DFT results

zinc-blende SiGe
functional: DFT-PBE
volume per atom: 22.1 Å³ per atom

ZrTi2Si3O12 in P1
functional: PBEsol0
calculated bandgap energy: 6.49 eV